DFT results

Co2CuTi3 [P4/mmm, No. 123] / PBEsol+SOC / magnetic moment 0.11 μB/atom
Ge7Sn [I-42m, No. 121] / WC / density of states within about 0.2 eV of the Fermi level 0.023 states/eV per atom
Pd3Au [I4/mmm] / LDA (VWN) / computed band gap 0.00 eV
HgGaAlTeS2Se [P1] / TASK / electron effective mass 0.24 m_e
Ba3O7Ti2 [Fmm2, No. 42], -0.75% uniaxial strain along [010] / rigid-ion Morse (force field) (remark: doubtful) / energy relative to the unstrained cell 0.322 meV/atom / uniaxial stress, positive in tension -1.003 GPa
GaVO4 [C2/m] / PBEsol / mean electronic relative permittivity 5.628 / long-wavelength refractive index (mean over directions) 2.372
TaNbMo2 [C2/m] / HSE06 (remark: without LO-TO splitting) / highest zone-center phonon 247 cm-1
PbSSeSn [R3m, No. 160] / PBEsol / formation energy -0.49 eV/atom
Co3TaTi4 [P4/mmm, No. 123] / PBEsol+SOC / density of states within about 0.2 eV of the Fermi level 1.053 states/eV per atom
AsGaIn3P3 [Cm, No. 8] / LDA (remark: doubtful: it includes the strain energy of another functional's geometry) / formation energy -0.23 eV/atom
rock-salt ClNa / G0W0+BSE / binding energy of the lowest direct exciton 0.851 eV / energy of the lowest bright exciton 7.247 eV / refractive index at 589 nm with excitons 1.667 [lab value: exciton binding energy = 0.81 eV, refractive index = 1.544 (halite, cubic, at 589 nm)]
HfVSn [I4/mmm] / r2SCAN / lowest optical phonon at the zone centre (negative if imaginary) 75.82 cm⁻¹